Simulation summary

crystal; system; theory; remark; final-state (screening) contribution to the O 1s binding energy shift from the substrate line [eV]
hydroxylated wurtzite ZnO(0001), with 5.6 bridging OH per nm²; "surface O atom (bonded to H and Zn, and to Ga of the adsorbate; donating an H bond to O; 0.4 Å above the adsorbate-free surface's top heavy atom) beside the adsorbed product of the step O-H* + GaMe3 → O-GaMe2* + CH4, coverage 0.92 per nm²"; r²SCAN ΔSCF on r²SCAN+rVV10 geometries; "its lab check passed, but had no case like this; the slab has an unscreened polarization field; the product may have lower forms"; 1.07